DFT results

| Crystal | Space group | Case | Method | Result |
|---|---|---|---|---|
| GaSn | P63/mmc | - | WC | density of states N(E) averaged over approximately EF ± 0.2 eV 0.420 states/eV per atom; mean Fermi velocity ⟨vF⟩ 11.13 10⁵ m/s |
| SnGeSeTe | P4mm | +3% uniaxial strain along [100] | SevenNet-l3i5 (machine-learned potential) | strain energy per atom 1.399 meV atom⁻¹; longitudinal stress in uniaxial tension (+) or compression (−) 0.498 GPa |